Calculated properties

DFT-r2SCAN predicts that TlCa$_{2}$Mo$_{2}$ReO$_{12}$ in C2/c, No. 15 has a bulk modulus of 51 GPa.

DFT-r2SCAN gives the He interstitial in Zr$_{2}$TiN$_{3}$ in Immm, No. 71 (remark: in a cell of 12 atoms) a binding energy of one added He atom of -3.78 eV and a volume that one added He atom takes up of 7.5 Å³.